Simulation summary

| crystal | symmetry | case | theory | remark | result |
|---|---|---|---|---|---|
| orthorhombic SiTe | Cmc2<sub>1</sub>, orthorhombic | holes | HSE06 with spin–orbit coupling | - | maximum power factor divided by relaxation time at 300 K 18 ×10¹⁰ W/(m K² s); maximum power factor divided by relaxation time at 600 K 47 ×10¹⁰ W/(m K² s); maximum power factor divided by relaxation time at 900 K 69 ×10¹⁰ W/(m K² s) |
| monoclinic AgAl(SO<sub>4</sub>)<sub>2</sub> | C2/m, monoclinic | holes | HSE06 with spin–orbit coupling | - | maximum power factor divided by relaxation time at 300 K 13 ×10¹⁰ W/(m K² s); maximum power factor divided by relaxation time at 600 K 12 ×10¹⁰ W/(m K² s); maximum power factor divided by relaxation time at 900 K 11 ×10¹⁰ W/(m K² s) |
| AlPS4 | I222 | holes | r²SCAN with spin–orbit coupling | - | maximum power factor divided by relaxation time at 300 K 11 ×10¹⁰ W/(m K² s); maximum power factor divided by relaxation time at 600 K 24 ×10¹⁰ W/(m K² s); maximum power factor divided by relaxation time at 900 K 30 ×10¹⁰ W/(m K² s) |
| hexagonal CaAgBi | P6<sub>3</sub>mc, hexagonal | holes | r²SCAN with spin–orbit coupling | The undoped crystal's own electrons and holes change the coefficient by 10 μV/K or more up to 10²⁰ per cm³ at 300 K, up to 10²⁰ at 600 K and up to 10²⁰ at 900 K, and the second set's often at heavier doping and lower temperature too. Those values, of which some even have their sign reversed, hang on the overlap, and on giving electrons and holes the same relaxation time. r2SCAN can close a real gap. HSE06 gives these bands no gap | maximum power factor divided by relaxation time at 300 K 0.77 ×10¹⁰ W/(m K² s); maximum power factor divided by relaxation time at 600 K 2.9 ×10¹⁰ W/(m K² s); maximum power factor divided by relaxation time at 900 K 6.7 ×10¹⁰ W/(m K² s) |
| BaSrCaSeO6 | F-43m | holes | HSE06 with spin–orbit coupling | - | maximum power factor divided by relaxation time at 300 K 33 ×10¹⁰ W/(m K² s); maximum power factor divided by relaxation time at 600 K 55 ×10¹⁰ W/(m K² s); maximum power factor divided by relaxation time at 900 K 63 ×10¹⁰ W/(m K² s) |
| SrSi6N8 | Imm2 | holes | HSE06 with spin–orbit coupling | - | maximum power factor divided by relaxation time at 300 K 23 ×10¹⁰ W/(m K² s); maximum power factor divided by relaxation time at 600 K 37 ×10¹⁰ W/(m K² s); maximum power factor divided by relaxation time at 900 K 42 ×10¹⁰ W/(m K² s) |
| CaHBr | P4/nmm | electrons | r²SCAN with spin–orbit coupling | - | maximum S²σ/τ at 300 K for abs(S) ≥ 100 μV/K 5.7 ×10¹⁰ W/(m K² s); maximum S²σ/τ at 600 K for abs(S) ≥ 100 μV/K 25 ×10¹⁰ W/(m K² s) |
| cubic Ca<sub>6</sub>PtO<sub>8</sub> | Fm-3m, cubic | electrons | r²SCAN with spin–orbit coupling | - | maximum power factor divided by relaxation time at 300 K 11 ×10¹⁰ W/(m K² s); maximum power factor divided by relaxation time at 600 K 25 ×10¹⁰ W/(m K² s); maximum power factor divided by relaxation time at 900 K 36 ×10¹⁰ W/(m K² s) |
| tetragonal ordered Cu<sub>3</sub>Ta<sub>0.5</sub>Nb<sub>0.5</sub>S<sub>4</sub> | P-4m2, tetragonal | electrons | HSE06 with spin–orbit coupling | - | maximum power factor divided by relaxation time at 300 K 11 ×10¹⁰ W/(m K² s); maximum power factor divided by relaxation time at 600 K 25 ×10¹⁰ W/(m K² s); maximum power factor divided by relaxation time at 900 K 29 ×10¹⁰ W/(m K² s) |
| CuAu-ordered CuInTe<sub>2</sub> | P-4m2, tetragonal | electrons | r²SCAN with spin–orbit coupling | The undoped crystal's own electrons and holes change the coefficient by 10 μV/K or more up to 10¹⁹ per cm³ at 600 K and up to 10¹⁹ at 900 K, and the second set's often at heavier doping and lower temperature too. Those values hang on the gap, and on giving electrons and holes the same relaxation time. r2SCAN usually makes a gap too narrow. HSE06 gives these bands a gap of 0.63 eV | maximum power factor divided by relaxation time at 300 K 4.0 ×10¹⁰ W/(m K² s); maximum power factor divided by relaxation time at 600 K 12 ×10¹⁰ W/(m K² s); maximum power factor divided by relaxation time at 900 K 26 ×10¹⁰ W/(m K² s) |
| monoclinic C<sub>5</sub>H<sub>6</sub>BiCl<sub>4</sub>N | Cc, monoclinic | electrons | r²SCAN with spin–orbit coupling | - | maximum power factor divided by relaxation time at 300 K 4.7 ×10¹⁰ W/(m K² s); maximum power factor divided by relaxation time at 600 K 5.7 ×10¹⁰ W/(m K² s); maximum power factor divided by relaxation time at 900 K 5.7 ×10¹⁰ W/(m K² s) |
| rhombohedral HfZnPN | R-3m, rhombohedral | holes | HSE06 with spin–orbit coupling | - | maximum power factor divided by relaxation time at 300 K 7.2 ×10¹⁰ W/(m K² s); maximum power factor divided by relaxation time at 600 K 20 ×10¹⁰ W/(m K² s); maximum power factor divided by relaxation time at 900 K 31 ×10¹⁰ W/(m K² s) |